Crystal & Symmetry & Case & Functional & ΔE$_f$ [eV atom⁻¹] \\
\hline
B$_4$MgY & No. 191 & 1:1 superlattice & HSE06 & -0.33 \\
NSbTi$_2$ & No. 194 & - & PET-OMat-S (machine-learned potential) & -1.06 \\